First-principles data

| crystal | space group | system | functional | remark | result |
|---|---|---|---|---|---|
| polar Pca2₁ phase of Hf₀.₅Zr₀.₅O₂ with 6.25 cat.% V and N on 3.12% of anion sites | - | fully relaxed, single Hf₁₅Zr₁₅V₂O₆₂N₂ SQS | r²SCAN | - | mean static relative permittivity at constant strain 25.7; static dielectric constant along the long a axis at fixed strain 21.6; strain-clamped static dielectric constant ε_bb 27.6; ε_c at fixed strain (static, polar axis) 27.9 |
| body-centered cubic V | - | - | r2SCAN + spin-orbit coupling | not checked against measurements | ρ₀ × λ, isotropic constant electron mean free path 3.52 ×10⁻¹⁶ Ω m² |
| diamond cubic Si | - | H interstitial adjacent to a C interstitial, charge -1, C1 symmetry, local vibrational mode: the highest of 6, mainly a stretch of C-H | PBEsol at r2SCAN's lattice | - | harmonic mode frequency ω (64-site supercell, Brillouin zone sampled at one point) 2769 1/cm |
| cassiterite (SnO₂) | - | Pt at the Sn position, charge state 0, defect concentration 1×10²⁰ cm⁻³, T = 300 K, within the RTA | HSE06 (partly with r2SCAN force constants) + T-matrix and Boltzmann transport | the same calculation in r2SCAN missed its lab check | vibrational frequency below which modes carry 50% of the phonon heat flux 2.9 THz; phonon mean free path Λ corresponding to a normalized cumulative thermal conductivity of 50% 80 nm |
| zinc-blende GaAs | F-43m | Sn on Ga's site, charge +1, atom: Ga with 4 As at 2.44 to 2.47 Å, 4.1 Å from the defect | r2SCAN ΔSCF | such values missed their lab check, which had only other elements; one k-point can split like atoms by about 0.3 eV | Ga 2p binding energy shift with respect to the pristine bulk 0.26 eV; initial-state Ga 2p binding-energy shift with respect to the pristine crystal 0.27 eV; screening contribution to the Ga 2p binding-energy shift with respect to the pristine crystal -0.01 eV |
| β-Si3N4(0001) with 6.0 NH2 and 6.0 NH per nm² | - | reaction N-AlMeCl* + NH3 → N-AlCl(NH2)* + CH4 (co-reactant's ligand exchange; following N-H* + AlMe2Cl → N-AlMeCl* + CH4; the grafted Al is bonded to one N and two NH2 of the surface), 1.50 nm² cell | HSE06-D3(BJ)//r2SCAN+rVV10 | r2SCAN+rVV10 missed its lab check on barriers | energy barrier measured from the adsorbed state 1.49 eV; relative energy of the transition state (zero = separated reactants) 1.09 eV; reverse barrier relative to an intermediate state 2.58 eV |
| CO adsorbed on the Ir (111) facet | - | - | detailed balance with unit sticking on r2SCAN+rVV10//rev-vdW-DF2 | the same calculation in rev-vdW-DF2 missed its lab check on binding energies | log10 k_des (s⁻¹) at 200 °C -9.2; log10 k_des (s⁻¹) at 300 °C -4.8; log10 k_des (s⁻¹) at 400 °C -1.8 |
| amorphous In-Ga-Zn oxide (In:Ga:Zn = 1:2:1) | - | O atom (bonded to 1 In and 2 Ga; to 2 In and 2 Ga without the defect; 2.34 Å from the defect) at interstitial H (charge -1; as a hydroxyl; nearest metals Ga at 2.3 Å, Zn at 2.3 Å, In at 2.6 Å, Ga at 2.8 Å and Ga at 3.0 Å) | HSE06 on r2SCAN geometries | such values missed their lab check; a learned potential made the glass; it may ionize in a larger cell; metals trap two of the electrons, and in HSE06 such forms are almost never as stable as charge +1 | ¹⁷O C_Q 5.25 MHz |